At the GW (G0W0 from r²SCAN) level, InSiO3 (space group P-31m) ([1-100] axis strained uniaxially by -3%) shows a calculated energy gap of 4.27 eV.
According to SCAN+rVV10, Nb10Ge7 (space group P-31m) has a calculated energy gap of 0.00 eV.
At the optB88-vdW level, sodium antimonate (space group Cmcm) ([010] axis strained uniaxially by -1%) shows a calculated energy gap of 1.15 eV. Experimentally, unstrained NaSbO3 (ilmenite, R-3) has a band gap of 3.6 eV.
According to HSE06+D3(BJ), C22H12S2 (space group P2_1) (under an applied pressure of 4 GPa) has a calculated energy gap of 1.74 eV.
At the DFT-LDA level, Tl2LiMnH6 (space group P-3m1) shows a calculated energy gap of 0.00 eV.
At the HSE06 hybrid DFT level, Fe4ZnGa3 (space group R-3m) ([1-100] axis strained uniaxially by -2.4%) shows a calculated energy gap of 0.00 eV.
At the r2SCAN meta-GGA level, Pd3NiSn2Sb6 (space group R-3) (+1% isotropic strain within the (10-10) plane) shows a calculated energy gap of 0.00 eV.
At the N12 level, Zr3VO (space group Cmcm) (no spin) shows a calculated energy gap of 0.00 eV.
At the sX-LDA level, As4SO7 (space group P-1) (at 1.5 GPa) shows a calculated energy gap of 3.48 eV.
At the r²SCANh level, SnTaO3 (space group C2) (-0.8% isotropic strain within the (100) plane) (remark: doubtful) shows a calculated energy gap of 0.39 eV.
At the DFT (PBEsol) level, ordered Na0.25Li0.75HSe (space group P2) shows a calculated energy gap of 2.62 eV.
At the HSE06 hybrid DFT level, Ti2GaN MAX phase ([1-100] axis strained uniaxially by -0.8%) shows a calculated energy gap of 0.00 eV.
According to HSE06 hybrid DFT, Ca2PdAu3Al2 (space group P3m1) has a calculated energy gap of 0.00 eV.
According to HSE03, Ba3Mg2Cu2As4 (space group P-3m1) has a calculated energy gap of 0.66 eV.
At the HSE06 hybrid DFT level, ordered Zn0.2Cd0.2Hg0.6S0.4Te0.6 (space group Pm) (-1% isotropic strain within the (001) plane) shows a calculated energy gap of 0.00 eV.
According to DFT (PBEsol), AgBaCoH6 (space group F-43m) (fixed NaBaCoH6 cell) has a calculated energy gap of 1.99 eV.
At the HSE06 hybrid DFT level, TaMoSSe3 (space group P3m1) shows a calculated energy gap of 0.00 eV.
At the r2SCAN meta-GGA level, Ag9Cu (space group P4/m) (-3% isotropic strain within the (100) plane) shows a calculated energy gap of 0.00 eV.
At the HSE03 level, Ti5Mo4 (space group P-3m1) (-1.2% isotropic strain within the (10-10) plane) shows a calculated energy gap of 0.00 eV.
At the HSE06 hybrid DFT level, RbScS2 (space group P6_3/mmc) shows a calculated energy gap of 2.83 eV.
At the DFT (PBEsol) level, K6AsBi (space group P-6m2) (remark: doubtful: the gap is so narrow that the bands may be crossed or inverted) shows a calculated energy gap of 0.07 eV.
At the r2SCAN meta-GGA level, InB6N4As3 (space group Imm2) (-2.4% isotropic strain within the (010) plane) shows a calculated energy gap of 0.00 eV.
At the r2SCAN meta-GGA level, Ca2HfO4 (space group I4/mmm) (at 15 GPa) shows a calculated energy gap of 4.13 eV.
According to PBEsol+DMFT, Co3Ni (space group Pm-3m) (at 8 GPa) has a calculated energy gap of 0.00 eV.
According to HSE12s, NbPd2 (space group Immm) (under an applied pressure of 9 GPa) has a calculated energy gap of 0.00 eV.
According to optB88-vdW, Ni6ZnSn (space group P-6m2) has a calculated energy gap of 0.00 eV.
According to HSE06 hybrid DFT, Hf3Pt (space group Cmcm) (fixed Hf3Co cell) has a calculated energy gap of 0.00 eV.
According to revPBE0, C4H12Br4FeAs (space group F-43m) (under +3% shear between [001] and [110]) (remark: doubtful: the step to a band edge, which was taken from another method's bands, may not hold here) has a calculated energy gap of 3.97 eV.
According to HSE06 hybrid DFT, LaTaN2O (space group Fmmm) (-1.5% uniaxial strain along [100]) has a calculated energy gap of 1.64 eV. In the lab, unstrained LaTaN2O (perovskite) shows an optical gap of 2.0 eV (powder, from absorption onset wavelength, diffuse reflectance).
According to evGW0@r²SCAN, chlorine (space group P2_1/c) has a calculated energy gap of 5.10 eV.
According to HSE06 hybrid DFT, BaZnAsF (space group P4/nmm) has a calculated energy gap of 1.07 eV.
According to r2SCAN meta-GGA, ordered Cd0.375Zn0.625Se0.5Te0.5 (space group R3m) (-2.25% strain along the [0001] axis, no transverse cell relaxation) has a calculated energy gap of 0.60 eV.